Calculated properties

At the r2SCAN level, Mg₃Cu₂ (space group #164) (lattice fixed to that of Mg₃Zn₂) shows an electrical resistivity at 300 K of 9.3 μΩ cm.
At the PBEsol level, YPd₂AlGa₂ (space group #164) shows an electrical resistivity at 300 K of 28.0 μΩ cm.
According to PBEsol, LaZrSi3 (space group P63/mmc) has an electrical resistivity at 300 K of 25.6 μΩ cm.
According to PBEsol, PtAg (space group #187) has an electrical resistivity at 300 K of 4.3 μΩ cm.
According to PBEsol, PtZn₂In (space group #119) has an electrical resistivity at 300 K of 9.2 μΩ cm.
According to PBEsol, CuAl₇ (space group #12) has an electrical resistivity at 300 K of 5.8 μΩ cm.
According to r2SCAN, Mg2ScCu (space group I4/mmm) has an electrical resistivity at 300 K of 20.4 μΩ cm.
At the r2SCAN level, SrZr₂Pt₂ (space group #139) shows an electrical resistivity at 300 K of 21.5 μΩ cm.
At the PBEsol level, TiMoAu (space group #129) (lattice fixed to that of TiNbAu) shows an electrical resistivity at 300 K of 20.4 μΩ cm.
According to r2SCAN, Mg₅PdIn (space group #123) has an electrical resistivity at 300 K of 7.2 μΩ cm.
According to PBEsol, YHfAl (space group #129) has an electrical resistivity at 300 K of 79.7 μΩ cm.
According to r2SCAN, BaTi₂N₃ (space group #71) (lattice fixed to that of CaTi₂N₃) has an electrical resistivity at 300 K of 24.7 μΩ cm.
At the PBEsol level, RhCuAl₄ (space group #166) shows an electrical resistivity at 300 K of 8.7 μΩ cm.
At the PBEsol level, CoPd2Si6 (space group P-3m1) shows an electrical resistivity at 300 K of 20.7 μΩ cm.
At the PBEsol level, HfTaRh₆ (space group #123) shows an electrical resistivity at 300 K of 8.6 μΩ cm.
According to PBEsol, Sr2Ag3In (space group Cm) has an electrical resistivity at 300 K of 35.7 μΩ cm.